Simulation summary

CuAg2Co3 (space group P3m1, No. 156), ε_biax = -0.8% in the (0001) plane
functional: GGA-PBE
a-axis lattice constant: 2.651 Å
c: 26.38 Å
density: 9.435 g cm⁻³
average nearest-neighbor distance: 2.547 Å
minimum distance from Ag to its nearest neighbors: 2.651 Å
longest center-to-vertex distance in the Ag coordination polyhedron: 2.804 Å

PbZnCl6, 2D sheet
functional: HSE06@PBE
calculated minimum direct band gap: 3.030 eV

Be2CaN2 (space group P-3m1, No. 164)
functional: WC
conduction-band effective mass: 0.64 m_e

BaMoS3 (space group P63/mmc), +1.6% biaxial strain in the (11-20) plane
functional: GGA-PBEsol
total magnetic moment per atom: 0.26 μB/atom